Calculated properties

As measured, bulk MgO (Fm-3m) has a band gap of 7.8 eV (direct). We ran HSE06@PBE on the (11-20) surface of h-BN-type magnesium oxide (8.7 Å slab) and found that its computed smallest direct gap is 4.613 eV.

Experiment gives HfSe2 (P-3m1) a band gap of 1.1 eV. When 1T-HfSe2 (P-3m1) is calculated with LDA, the computed widest gap near the Fermi level is 0.262 eV and the computed gap between filled and empty levels is 0.262 eV.